First-principles data

compound, space group, system, theory, result
cubic C(110)/orthorhombic MoO3(100), -, -, r2SCAN+rVV10, ideal work of separation (W_sep) 0.38 J m⁻²; interface dipole potential -1.09 eV
Ni3 Pt1, No. 25, -, r2SCAN+SOC, magnetocrystalline anisotropy energy 0.17 meV per magnetic atom; magnetic anisotropy field HK 6.6 T
Ag1 In3 Ir1 Pd1 Y3, No. 174, 193Ir Mössbauer spectrum, r2SCAN, Mössbauer quadrupole splitting of iridium 6.09 mm/s; electric field gradient Vzz at Ir 39.5 ×10²¹ V/m²; EFG asymmetry parameter η at the Ir site 0.00
Cu1 H6 Ir1 Na2, No. 164, 193Ir Mössbauer spectrum, r2SCAN, Mössbauer quadrupole splitting of iridium 0.42 mm/s; electric field gradient Vzz at Ir 2.73 ×10²¹ V/m²; EFG asymmetry parameter η at the Ir site 0.00